DFT results

r2SCAN-D4//ωB97X-D3(BJ) gives the gas-phase dissociation TiCl3(NMe2) → TiCl2(NMe2) + Cl (remark: not checked against measurements) a bond cleavage energy at 0 K of 4.38 eV.

ωB97M-V//ωB97X-D3(BJ) gives the splitting of a free PdOBr molecule into neutral PdBr and O fragments (remark: not checked against measurements; unsure, as CCSD(T) disagrees) a bond cleavage energy at 0 K of 2.14 eV.

PBE0-D3(BJ)//ωB97X-D3(BJ) predicts that the gas-phase dissociation NEt3 → CH3CH2N(CH2CH2)CH2CH3 + H (parent molecule: triethylamine) (remark: not checked against measurements) has a bond cleavage energy at 0 K of 4.12 eV.

r2SCAN-D4//ωB97X-D3(BJ) gives gas-phase Fe(OH)2 fragmentation yielding Fe(OH) and OH (remark: not checked against measurements; a ground state's spin is unsure) a bond cleavage energy at 0 K of 4.52 eV.